{"compound": "Fe2GeO5", "space_group": "Pnma, No. 62", "method": "DFT-PBEsol", "largest atomic magnetic moment [μB]": 3.56, "spontaneous magnetization [T]": 0.00, "min(E_non-FM) − EFM [meV per magnetic atom]": -215}
{"compound": "Sc4SiTe3", "space_group": "P2/c, No. 13", "system": "(010)-oriented surface", "method": "DFT-r2SCAN", "vacuum work function [eV]": 3.49}